Computed values

Formula	Symmetry	Method	Remark	Result
barium dysprosium selenide (BaDy<sub>2</sub>Se<sub>4</sub>)	No. 62	r²SCAN+rVV10 shifted to the HSE06 gap	4f levels left out	calculated offset of the absorption onset above the band gap 0.79 eV; lowest photon energy with direct absorption coefficient α<sub>dir</sub> ≥ 10 μm⁻¹ 3.52 eV; α at 589 nm (direct transitions only) 0.00 per μm; ideal solar cell efficiency for a 0.5 μm thick absorber with direct absorption only 6.3 %
intermetallic TiRhPdSn	No. 119	DFT (r2SCAN)	-	bulk modulus B 178 GPa
intermetallic BaSr	No. 65	DFT (r2SCAN)	-	ε″ (interband, 3 eV) 2.5; ε″ (interband, 5 eV) 1.4
intermetallic PdAgGa<sub>4</sub>	No. 70	DFT (r2SCAN)	-	electron occupation of the 4d subshell per palladium atom 9.2; occupied Pd 4d band centre relative to E<sub>F</sub> -3.84 eV; electron occupation of the 4d subshell per silver atom 9.6; occupied Ag 4d band centre relative to E<sub>F</sub> -5.90 eV; electron occupation of the 4s subshell per gallium atom 1.2; occupied Ga 4s band centre relative to E<sub>F</sub> -6.48 eV